Simulation summary

| compound | functional | remark | result |
|---|---|---|---|
| the gas-phase reaction Zr(iPr)(NMe2)3 → ZrH(NMe2)3 + propene | PBE0-D3(BJ) | not checked against measurements | H$_{TS}$ − H$_{reactants}$ at 298 K, single step 125.6 kJ mol⁻¹; S$_{TS}$ − S$_{reactants}$ at 298 K and 1 bar, single step -15 J/(mol K) |
| gas-phase reaction CdMe2 + HF → CdMeF + CH4 | ωB97M(2)//PBE0-D3(BJ) | not checked against measurements; the barrier from the reactants' complex may be much higher | one-step activation enthalpy at 298 K relative to the separated reactants 39.9 kJ mol⁻¹ |
| gas-phase reaction Al(C2H5)I2 → AlHI2 + C2H4 | PBE0-D3(BJ) | the same calculation in ωB97M-V missed its lab check on main-group barriers; the saddle lies below the separated products | transition-state enthalpy relative to reactants at 298 K, one step 140.5 kJ mol⁻¹; transition-state entropy relative to reactants at 298 K and 1 bar, one step -18 J/(mol K) |
| gas-phase reaction GaBr3 + HF → GaFBr2 + HBr | PBE0-D3(BJ) | not checked against measurements; the saddle lies below the separated products; the barrier from the reactants' complex may be much higher | one-step activation enthalpy at 298 K relative to the separated reactants 19.4 kJ mol⁻¹; Eyring activation entropy of one step at 298 K and 1 bar, with separated reactants as reference -133 J/(mol K) |